{"formula": "HfZrNi2 intermetallic", "sg": "Amm2", "xc": "HSE06", "remark": "doubtful: it includes the strain energy of another functional's geometry", "E_form [eV/atom]": -0.46}
{"formula": "RhCu2Mg3 intermetallic", "sg": "P4/mmm", "xc": "HSE06", "E_form [eV/atom]": -0.30}
{"formula": "Al2B2P3Sb", "sg": "R3m", "xc": "TM", "E_form [eV/atom]": -0.10}
{"formula": "Pb2SnSTe2", "sg": "P3m1", "xc": "r2SCAN", "E_form [eV/atom]": -0.46}
{"formula": "Zn2GeTe4", "sg": "I-4", "xc": "r2SCAN+rVV10", "remark": "doubtful: it includes the strain energy of another functional's geometry", "E_form [eV/atom]": -0.30}
{"formula": "Zr4Ta4Al3Ga intermetallic", "sg": "Amm2", "xc": "SOGGA11", "E_form [eV/atom]": -0.33}
{"formula": "Zr4RhGe", "sg": "I422", "xc": "PET-OMAD-S (machine-learned potential)", "E_form [eV/atom]": -0.65}
{"formula": "tungsten titanium carbide W2TiC3", "sg": "Cm", "xc": "r2SCAN", "E_form [eV/atom]": -0.21}
{"formula": "LaAl4", "sg": "I4/mmm", "xc": "LDA", "E_form [eV/atom]": -0.35, "experiment": "LaAl4 (phase not stated): formation enthalpy = -42.2 kcal/mol (298 K)"}
{"formula": "Ti3Ir2In3 intermetallic", "sg": "P-62m", "xc": "r2SCAN", "E_form [eV/atom]": -0.62}
{"formula": "NbVRh4Sn2", "sg": "Cmmm", "xc": "optPBE-vdW", "remark": "not the ground state", "E_form [eV/atom]": -0.40}
{"formula": "Sc4HfNbCo6 intermetallic", "sg": "I4/mmm", "xc": "vdW-DF2", "remark": "doubtful: it includes the strain energy of another functional's geometry", "E_form [eV/atom]": -0.41}
{"formula": "Fr6Te2SeS", "sg": "P3", "xc": "LDA+SOC", "remark": "doubtful: it includes the strain energy of another functional's geometry", "E_form [eV/atom]": -0.95}
{"formula": "CsTlBr2", "sg": "R-3m", "xc": "r2SCAN+rVV10+SOC", "E_form [eV/atom]": -1.57}
{"formula": "Zn2AlGaP2O2", "sg": "Pc", "xc": "MACE-MPA-0 (machine-learned potential)", "E_form [eV/atom]": -1.04}
{"formula": "Ca2SrO3", "sg": "P-3m1", "xc": "LDA", "E_form [eV/atom]": -3.26}
{"formula": "In3GaS4", "sg": "Cmcm", "xc": "PBEsol", "E_form [eV/atom]": -0.51}
{"formula": "RuCuZn intermetallic", "sg": "P4/nmm", "xc": "LAK", "remark": "doubtful: it includes the strain energy of another functional's geometry", "E_form [eV/atom]": -0.05}
{"formula": "chromium molybdenum silicide Cr5MoSi2", "sg": "P-4m2", "xc": "MACE-MPA-0 (machine-learned potential)", "E_form [eV/atom]": -0.27}
{"formula": "hafnium palladium telluride HfPd2Te6", "sg": "R-3", "xc": "LDA", "E_form [eV/atom]": -0.40}
{"formula": "Ti4WGa3 intermetallic", "sg": "P4/mmm", "xc": "PBEsol", "E_form [eV/atom]": -0.40}
{"formula": "Zr4PdAg intermetallic", "sg": "I422", "xc": "PBEsol", "E_form [eV/atom]": -0.25}
{"formula": "W3Mo2Ru intermetallic", "sg": "P4/mmm", "xc": "HSE06", "remark": "doubtful: it includes the strain energy of another functional's geometry", "E_form [eV/atom]": 0.12}
{"formula": "Au2InSn3 intermetallic", "sg": "P-4m2", "xc": "optB88-vdW", "E_form [eV/atom]": -0.14}
{"formula": "MgAl2GeN4", "sg": "Pm", "xc": "PBEsol", "E_form [eV/atom]": -1.04}
{"formula": "Sc2HfPt3", "sg": "Immm", "xc": "AM05", "remark": "doubtful: it includes the strain energy of another functional's geometry", "E_form [eV/atom]": -1.14}
{"formula": "cesium thallium bromide Cs4TlBr5", "sg": "I4", "xc": "HSE06", "E_form [eV/atom]": -1.77}
{"formula": "manganese iron osmium silicide Mn2FeOsSi8", "sg": "I4/mmm", "xc": "LDA", "remark": "doubtful: it includes the strain energy of another functional's geometry", "E_form [eV/atom]": -0.40}
{"formula": "ZrV2S3Se3", "sg": "P3m1", "xc": "HSE06+D3(BJ)", "E_form [eV/atom]": -1.13}
{"formula": "Pb3SSeTe", "sg": "P3m1", "xc": "PBEsol", "E_form [eV/atom]": -0.26}
{"formula": "silver manganese lead selenide Ag2MnPbSe4", "sg": "I-42m", "xc": "HSE06", "E_form [eV/atom]": -0.41}
{"formula": "Cd3MgSTe3", "sg": "P3m1", "xc": "r2SCAN", "E_form [eV/atom]": -0.72}